formula & system & functional & remark & ΔE_uptake of the ligand [eV] \\
\hline
F-terminated α-Al₂O₃(0001) (15.3 F/nm²) & reaction Al* + F* + HCl(g) → AlCl* + HF(g) at a top Al atom (originally bonded to 3 O and 3 F), lateral cell area of 1.37 nm² & RPBE//r²SCAN+rVV10 & not checked against measurements & 1.30 \\
alpha-AlF₃ (011̄2), 5-fold coordinated site & reaction Al* + F* + C2H6(g) → Al(C2H5)* + HF(g) at a top Al atom (originally bonded to 5 F), lateral cell area of 1.92 nm² & RPBE//r²SCAN+rVV10 & not checked against measurements; a state may be metastable & 2.93 \\
surface-chlorinated monoclinic HfO₂(1̄11) (Cl coverage: 9.2 atoms/nm²) & reaction HfH* + Cl* + H2(g) → HfH2* + HCl(g) at a top Hf atom (originally bonded to 4 O and 3 Cl), lateral cell area of 1.31 nm² & r²SCAN+rVV10 & not checked against measurements; includes the strain of a crowded layer; may include a rearrangement of the surface & 1.31 \\